Calculated properties

| crystal | symmetry | system | method | result | experimental value |
|---|---|---|---|---|---|
| KCuZnTe2 | I-4m2, #119 | - | PBE | formation enthalpy -0.5 eV per atom | - |
| CsTlPb | I-42m, #121 | - | r²SCAN | crystal density 7.00 g/cm^3; E_coh per atom 2.03 eV per atom; Fermi-level density of states 0.282 per eV per atom | - |
| Mg3V2O5 | R-3m, #166 | - | r²SCAN | crystal density 4.45 g/cm^3; formation energy with respect to competing phases 14 meV per atom; E_coh per atom 5.54 eV per atom | - |
| tetragonal NaNbO3 | P4/mbm, #127 | - | r²SCAN | formation enthalpy -2.7 eV per atom | NaNbO3 (Pbcm): formation enthalpy = -1315.9 kJ/mol (298 K) |
| CsCrO2 | I-42d, #122 | - | r²SCAN | largest atom-resolved magnetic moment 2.34 Bohr magnetons; magnetization 0.48 T; energy advantage of parallel spin alignment over the best alternative arrangement 45 meV per magnetic atom | - |
| AuS2I | C2/m | start: r²SCAN | G0W0@r2SCAN | min. E_g^dir (G0W0, r2SCAN start) 1.68 eV; minimum direct gap minus fundamental gap from G0W0 on top of r2SCAN 0.71 eV | - |
| NbPtIn | Pnma, #62 | - | r²SCAN | V/N 19 Å^3/atom | - |
| Si5TeO12 | C2, #5 | - | r²SCAN | formation enthalpy -2.6 eV per atom | - |